Compound & Space group & System & Theory & Remark & Result \\
\hline
TaWMoP$_{3}$ & #8 & point defect $\mathrm{C_{P}}$ (next to 1 Mo, 3 Ta and 2 W), doped with 5.56% carbon & vdW-DF-C09 & - & density of states within about 0.4 eV of the Fermi level 0.427 states/eV per atom \\
Nb$_{3}$Te$_{4}$ & #176 & - & SCAN & - & density of states within about 0.4 eV of the Fermi level 0.392 states/eV per atom \\
Si$_{2}$CGe & #156 & neutral point defect $\mathrm{Si_{C}}$ (site 2 of 2), supercell size: 32 atoms & GFN1-xTB (tight binding) & - & density of states within about 0.4 eV of the Fermi level 0.115 states/eV per atom \\
Fe$_{2}$Co$_{3}$Ni$_{3}$ & #115 & - & TPSS & - & density of states within about 0.4 eV of the Fermi level 0.777 states/eV per atom; spin polarisation near the Fermi level -46.87 %; largest spin moment on one atom 2.720 μB \\
Fe$_{4}$Pt$_{4}$NiPd$_{3}$ & #1 & - & r²SCAN & - & density of states within about 0.4 eV of the Fermi level 0.706 states/eV per atom; spin polarisation near the Fermi level -55.04 %; largest spin moment on one atom 3.364 μB \\
TaWGe2Si2 & Cm & - & LDA & - & density of states within about 0.4 eV of the Fermi level 0.264 states/eV per atom \\
WTi$_{3}$C$_{4}$ & #166 & neutral point defect $\mathrm{C_{i}}$, supercell size: 32 atoms & r²SCAN & - & density of states within about 0.4 eV of the Fermi level 0.267 states/eV per atom \\
Si$_{7}$C & #215 & neutral point defect $\mathrm{C_{Si}}$ (next to 1 C), supercell size: 32 atoms & GFN1-xTB (tight binding) & - & density of states within about 0.4 eV of the Fermi level 0.235 states/eV per atom \\
MgAl$_{3}$B$_{8}$ & #47 & - & PBEsol & - & density of states within about 0.4 eV of the Fermi level 0.102 states/eV per atom \\
Ta$_{2}$TiCN$_{2}$ & #6 & point defect $\mathrm{B_{C}}$, doped with 25% boron & MS2 & - & density of states within about 0.4 eV of the Fermi level 0.392 states/eV per atom \\
MgIrAl$_{2}$ & #225 & neutral point defect $\mathrm{v_{Ir}}$, supercell size: 32 atoms & r²SCAN+rVV10 & doubtful & density of states within about 0.4 eV of the Fermi level 0.235 states/eV per atom \\
CeRuPO & P4/nmm & N substituting for O, 25% N & PBE & - & density of states within about 0.4 eV of the Fermi level 1.024 states/eV per atom; spin polarisation near the Fermi level 15.02 %; largest spin moment on one atom 0.124 μB \\
cubic Laves phase LuAl2 & Fd-3m & Sr substituting for Lu, 1 in 8 & PBEsol & - & density of states within about 0.4 eV of the Fermi level 0.491 states/eV per atom \\
YTiCdSi$_{2}$ & #156 & - & PBE & - & density of states within about 0.4 eV of the Fermi level 0.529 states/eV per atom \\
InCu$_{3}$O$_{2}$ & #166 & - & PBEsol & - & density of states within about 0.4 eV of the Fermi level 0.112 states/eV per atom \\
perovskite-type ScRh$_{3}$B & - & - & rSCAN & - & density of states within about 0.4 eV of the Fermi level 0.522 states/eV per atom \\
NbTi$_{3}$O$_{8}$ & #65 & - & WC & - & density of states within about 0.4 eV of the Fermi level 0.495 states/eV per atom \\
Hf2ZrSe3Te3 & P3m1 & neutral Zr vacancy, 36-atom cell & r²SCAN & - & density of states within about 0.4 eV of the Fermi level 0.209 states/eV per atom \\
YErNi$_{2}$Sb$_{2}$ & #115 & - & PBEsol & - & density of states within about 0.4 eV of the Fermi level 1.132 states/eV per atom; spin polarisation near the Fermi level -66.31 %; largest spin moment on one atom 2.632 μB; energy of mixing from ErNiSb and YNiSb in the F-43m structure 1.936 meV/atom \\
TiV$_{3}$Al$_{2}$C$_{2}$ & #156 & point defect $\mathrm{Ga_{Al}}$ (next to 6 Al and 6 V), substitution level 1/8 & PBEsol & - & density of states within about 0.4 eV of the Fermi level 0.503 states/eV per atom \\
KNaPb$_{7}$ & #156 & - & LDA & - & density of states within about 0.4 eV of the Fermi level 0.483 states/eV per atom \\
Cr$_{3}$Fe$_{3}$Ir$_{2}$ & #187 & point defect $\mathrm{Ni_{Fe}}$, substitution level 1/9 & PBE & - & density of states within about 0.4 eV of the Fermi level 1.034 states/eV per atom \\
ordered HfS$_{0.5}$SeTe$_{0.5}$ & #6 & neutral point defect $\mathrm{Se_{S}}$, supercell size: 24 atoms & r²SCAN & doubtful & density of states within about 0.4 eV of the Fermi level 0.060 states/eV per atom \\
BaPtP & #198 & point defect $\mathrm{Se_{P}}$, substitution level 1/8 & r²SCAN+rVV10 & - & density of states within about 0.4 eV of the Fermi level 0.389 states/eV per atom \\
Fe2B & I4/mcm & C substituting for B, 25% C & WC & - & density of states within about 0.4 eV of the Fermi level 0.758 states/eV per atom; spin polarisation near the Fermi level -22.53 %; net spin moment of the cell 15.08 μB; largest spin moment on one atom 1.971 μB \\
CuAl$_{7}$ & #10 & neutral point defect $\mathrm{v_{Al}}$ (site 1 of 5), supercell size: 32 atoms & PBE & - & density of states within about 0.4 eV of the Fermi level 0.382 states/eV per atom \\
BeCo & Pm-3m & - & PW91 & - & density of states within about 0.4 eV of the Fermi level 0.889 states/eV per atom; spin polarisation near the Fermi level -22.14 %; largest spin moment on one atom 0.207 μB \\
Au$_{3}$AgIn & #156 & neutral point defect $\mathrm{Au_{Ag}}$, supercell size: 30 atoms & PBEsol & doubtful & density of states within about 0.4 eV of the Fermi level 0.311 states/eV per atom \\
Sr$_{3}$Ir$_{2}$O$_{7}$ & #68 & neutral point defect $\mathrm{H_{i}}$, supercell size: 48 atoms & r²SCAN+rVV10 & - & density of states within about 0.4 eV of the Fermi level 0.441 states/eV per atom \\
1T-TiSe$_{2}$ & - & - & TPSS & - & density of states within about 0.4 eV of the Fermi level 0.314 states/eV per atom \\
4H-BaRuO3 & P63/mmc & Sb substituting for Ru, 1 in 8 & PBEsol & - & density of states within about 0.4 eV of the Fermi level 0.541 states/eV per atom \\
Mo$_{3}$CrN$_{4}$ & #187 & point defect $\mathrm{Cu_{Cr}}$, substitution level 1/4 & WC & - & density of states within about 0.4 eV of the Fermi level 0.473 states/eV per atom \\